DFT results

At the GGA-PBE level, orthorhombic Zn5SSe3Te (space group Imm2) (+0.8% (001) biaxial strain) shows a minimum optical phonon frequency ω_min at the Γ point (imaginary modes negative) of 47.04 1/cm.
According to PBE+D3(BJ), hexagonal WSeTe (space group P63mc) has a minimum optical phonon frequency ω_min at the Γ point (imaginary modes negative) of 27.53 1/cm and an average high-frequency dielectric constant of 15.09.
At the MACE-MPA-0 (machine-learned potential) level, B2 NiAl (-0.75% (001) biaxial strain) shows a minimum optical phonon frequency ω_min at the Γ point (imaginary modes negative) of 277.2 1/cm.
At the GGA-PBE level, trigonal SnO2 (space group P3221) (cell parameters taken from TiO2) shows a minimum optical phonon frequency ω_min at the Γ point (imaginary modes negative) of 78.83 1/cm.
According to MACE-MPA-0+D3(BJ) (machine-learned potential), tetragonal BaSrOTe (space group P4/mmm) has a minimum optical phonon frequency ω_min at the Γ point (imaginary modes negative) of -146.3 1/cm.
According to Tersoff (force field), Ge3Si (space group P-6m2) (+2% uniaxial strain along [0001], other dimensions held) has a minimum optical phonon frequency ω_min at the Γ point (imaginary modes negative) of 77.29 1/cm.
According to GGA-PBEsol, orthorhombic B3P2As (space group Cmc21) has a minimum optical phonon frequency ω_min at the Γ point (imaginary modes negative) of 134.3 1/cm.
According to MACE-MPA-0 (machine-learned potential), tetragonal BaSnZr2O6 (space group P4/mmm) has a minimum optical phonon frequency ω_min at the Γ point (imaginary modes negative) of -151.3 1/cm.
At the PBE+D3(BJ) level, hexagonal CaAgAs (space group P-62m) (+1.6% (0001) biaxial strain) shows a minimum optical phonon frequency ω_min at the Γ point (imaginary modes negative) of 74.49 1/cm.
At the DFT-LDA level, monoclinic GaSe (space group C2/m) (remark: doubtful: it relaxed to a cell whose proportions differ from the given one's by over 8%) shows a minimum optical phonon frequency ω_min at the Γ point (imaginary modes negative) of 94.73 1/cm.
At the MACE-MPA-0 (machine-learned potential) level, monoclinic Sn2GeSiO8 (space group C2) shows a minimum optical phonon frequency ω_min at the Γ point (imaginary modes negative) of 58.22 1/cm.
At the PET-MAD-S 1.6 (machine-learned potential) level, W3MoS12 (space group P4/mmm) shows a minimum optical phonon frequency ω_min at the Γ point (imaginary modes negative) of -56.75 1/cm.
At the SevenNet-0 (machine-learned potential) level, Mn5FeSn2 (space group Amm2) shows a minimum optical phonon frequency ω_min at the Γ point (imaginary modes negative) of 58.68 1/cm.
According to r²SCAN, monoclinic Sc2NbSbO8 (space group Cm) has a minimum optical phonon frequency ω_min at the Γ point (imaginary modes negative) of 75.41 1/cm, an average high-frequency dielectric constant of 3.993 and a mean long-wavelength refractive index of 1.998.
According to optB88-vdW, WC-type NbN has a minimum optical phonon frequency ω_min at the Γ point (imaginary modes negative) of 515.7 1/cm.
At the EAM (force field) level, L10 NiCu (space group P4/mmm) (+3% (100) biaxial strain) shows a minimum optical phonon frequency ω_min at the Γ point (imaginary modes negative) of 159.6 1/cm.